Calculated properties

| formula | space group | functional | result | experiment |
|---|---|---|---|---|
| YSi5 | P-3m1 | r2SCAN | density 3.14 g/cm³; cohesive energy 4.87 eV/atom; states at Fermi level 0.091 per eV per atom | - |
| hexagonal Y(OH)3 | - | r2SCAN+rVV10 | density 3.91 g/cm³; energy above competing phases -28 meV/atom; cohesive energy 4.99 eV/atom | density 3.81 g/cm³ (hexagonal) |